Task: estimate the optB88-vdW result for WMo3Te8 (Pmm2) (remark: doubtful).
Answer: electron effective mass m* 0.49 m₀

Q: What does PBE+D3(BJ) give for In4Se3S (P3m1)?
A: The electron effective mass m* is 0.09 m₀.

Q: What does BLYP give for La2ScAlO6 (R-3) (+1.6% biaxial strain in the (0001) plane)?
A: The electron effective mass m* is 2.76 m₀.

Q: What does rev-vdW-DF2 give for HfGe5N8 (R-3m)?
A: The electron effective mass m* is 0.13 m₀.

Q: What does PBEsol give for InGa5P6 (P3m1)?
A: The electron effective mass m* is 0.18 m₀.

Task: estimate the PBE result for Pb2ZrTiO6 (PZT 50/50) (P4mm) (+1.5% uniaxial strain along [100]) (remark: doubtful).
Answer: electron effective mass m* 0.91 m₀

Task: estimate the r2SCAN result for Na4SnS4 (P-421c) (-2% uniaxial strain along [110]).
Answer: electron effective mass m* 0.36 m₀

Task: estimate the PBEsol result for Sc3GaAlN5 (Cm) (on the lattice of In3GaAlN5).
Answer: electron effective mass m* 0.40 m₀